{"formula": "orthorhombic Y2IrB10", "sg": "Pbam", "xc": "r2SCAN meta-GGA", "mean Bader effective charge QB of Y [e]": 1.95, "mean Bader effective charge QB of Ir [e]": -0.73, "mean Bader effective charge QB of B [e]": -0.32}
{"formula": "tetragonal MgHfIrIn", "sg": "P4mm", "xc": "r2SCAN meta-GGA", "mean Bader effective charge QB of Mg [e]": 1.58, "mean Bader effective charge QB of Hf [e]": 1.46, "mean Bader effective charge QB of Ir [e]": -2.10, "mean Bader effective charge QB of In [e]": -0.95}